DFT results

Task: estimate the HSE06 result for LaCe5IrSe2 (space group Amm2).
Answer: density of states within about 0.2 eV of the Fermi level 0.769 states/eV per atom

Task: estimate the r2SCAN+D3(BJ)-ATM result for SeTe2Y4 (space group R-3m).
Answer: density of states within about 0.2 eV of the Fermi level 0.870 states/eV per atom

Task: estimate the HSE12s result for HfN2SiZr4 (space group P-6m2) (+2.4% biaxial strain parallel to (0001), zero out-of-plane strain).
Answer: density of states within about 0.2 eV of the Fermi level 0.578 states/eV per atom

Q: What does mBEEF give for Rh4Cu2In2BC (space group I4/mmm)?
A: The density of states within about 0.2 eV of the Fermi level is 0.299 states/eV per atom.

Task: estimate the r2SCAN result for CrSb2Ti6 (space group Amm2) (at 6 GPa) (remark: doubtful: the average over energy may be far from the value at the Fermi level itself, and can even change the other way).
Answer: density of states within about 0.2 eV of the Fermi level 0.985 states/eV per atom

Task: estimate the rMS-RPBEl result for CaPPd (space group P6_3/mmc) ((10-10) biaxial strain, ε = -2%).
Answer: density of states within about 0.2 eV of the Fermi level 0.576 states/eV per atom, energy relative to the unstrained cell 7.085 meV/atom and mean in-plane stress, positive in tension -2.810 GPa

Q: What does r2SCAN give for PtCoNi (space group P3m1)?
A: The density of states within about 0.2 eV of the Fermi level is 0.981 states/eV per atom, the spin polarisation near the Fermi level is -66.07 % and the largest spin moment on one atom is 2.109 μB.

Q: What does BEEF-vdW give for Ta (space group Im-3m) (+1.12% shear strain between [001] and [110])?
A: The density of states within about 0.2 eV of the Fermi level is 1.390 states/eV per atom, the mean Fermi velocity is 5.714 10⁵ m/s, the energy relative to the unstrained cell is 0.498 meV/atom and the shear stress is 0.821 GPa.

Task: estimate the PBEsol result for Ni3Ru (space group Pm-3m) (in the RuPd3 lattice).
Answer: density of states within about 0.2 eV of the Fermi level 1.511 states/eV per atom, mean Fermi velocity 2.099 10⁵ m/s, spin polarisation near the Fermi level -50.51 %, shear modulus (Hill average) 41.91 GPa, Young's modulus (Hill average) 100.5 GPa and elastic constant C11 96.57 GPa

Task: estimate the r2SCAN result for LuBiO2 (space group R-3m) (-0.75% uniaxial strain along [0001]).
Answer: density of states within about 0.2 eV of the Fermi level 0.113 states/eV per atom, energy relative to the unstrained cell 0.794 meV/atom and uniaxial stress, positive in tension -1.793 GPa

Task: estimate the PBEsol result for rutile vanadium dioxide (space group P4_2/mnm) (-1.5% [110] uniaxial strain).
Answer: density of states within about 0.2 eV of the Fermi level 0.496 states/eV per atom, spin polarisation near the Fermi level 86.83 %, largest spin moment on one atom 1.033 μB, energy relative to the unstrained cell 3.475 meV/atom and uniaxial stress, positive in tension -7.400 GPa

Task: estimate the r2SCAN result for CHfNbSi (space group R3m).
Answer: density of states within about 0.2 eV of the Fermi level 0.708 states/eV per atom and mean Fermi velocity 3.409 10⁵ m/s

Task: estimate the r2SCAN result for Zn2LaAuTe4 (space group P2/m) (at 3 GPa) (remark: doubtful: the cell's symmetry or starting geometry may have kept it from a lower structure).
Answer: density of states within about 0.2 eV of the Fermi level 0.199 states/eV per atom

Task: estimate the r2SCAN+SOC result for IrRhV2 (space group Cmmm) (shear strain of +3.6% between the [100] and [001] directions).
Answer: density of states within about 0.2 eV of the Fermi level 0.564 states/eV per atom

Task: estimate the r2SCAN+rVV10 result for Hf2NbSe3Te3 (space group P3m1).
Answer: density of states within about 0.2 eV of the Fermi level 0.417 states/eV per atom

Task: estimate the r2SCAN result for Au4HfSc (space group C2/m).
Answer: density of states within about 0.2 eV of the Fermi level 0.198 states/eV per atom

Q: What does LDA give for Al4NiRh2 (space group R-3m) ((0001) biaxial strain, ε = -1.5%)?
A: The density of states within about 0.2 eV of the Fermi level is 0.270 states/eV per atom.

Task: estimate the MS1 result for O3SrTa (space group I4/mcm) (+1.5% [110] uniaxial strain).
Answer: density of states within about 0.2 eV of the Fermi level 0.238 states/eV per atom

Task: estimate the r2SCAN+D3(BJ)-ATM+SOC result for YPd4Cu2Si (space group R-3m) (+1.5% biaxial strain in the (0001) plane).
Answer: density of states within about 0.2 eV of the Fermi level 0.450 states/eV per atom, energy relative to the unstrained cell 4.760 meV/atom and mean in-plane stress, positive in tension 3.368 GPa

Q: What does LDA give for CoRu2W (space group Pmm2)?
A: The density of states within about 0.2 eV of the Fermi level is 0.842 states/eV per atom.

Task: estimate the mBEEF result for Al5AsN3P (space group R3m).
Answer: density of states within about 0.2 eV of the Fermi level 0.085 states/eV per atom

Q: What does LDA give for ZrCuAl (space group P-62m)?
A: The density of states within about 0.2 eV of the Fermi level is 0.440 states/eV per atom.

Q: What does HSE06+D3(BJ) give for In3Te4 (space group R-3m) (-0.8% [1-100] uniaxial strain)?
A: The density of states within about 0.2 eV of the Fermi level is 0.186 states/eV per atom.

Task: estimate the HSE06 result for Cu3Ti (space group Pm-3m).
Answer: density of states within about 0.2 eV of the Fermi level 0.626 states/eV per atom, spin polarisation near the Fermi level 36.32 % and largest spin moment on one atom 1.498 μB